[r²SCAN] VMnCoGa (F-43m), (100) surface: surface energy = 2.05 J/m²
[r²SCAN] Sc6Fe17Ga6As (Fm-3m, no. 225): largest atomic moment = 2.90 μB, magnetisation = 1.15 T, size of the spin polarisation at Fermi level = 32 %, lead of parallel spins over the best other order = 37 meV per magnetic atom
[HSE06] ZrRhCuSn (F-43m): calculated band gap = 0.17 eV
[r2SCAN+rVV10] GeSbTe (P3m1, no. 156): formation energy = -0.03 eV per atom
[HSE06] Al10As4S9 (P63, no. 173): calculated least direct gap = 3.70 eV
[r2SCAN+U] MgMo2O5 (Cmcm, no. 63): formation energy = -2.21 eV per atom
[r²SCAN] ScTi2B6 (P6/mmm, no. 191), (0001) surface plane: work function = 3.33 eV
[r²SCAN] ordered Ta1.5Nb1.5VIr4Ge4 (P-4, no. 81), (1 1 0) surface plane: surface energy = 2.61 J/m²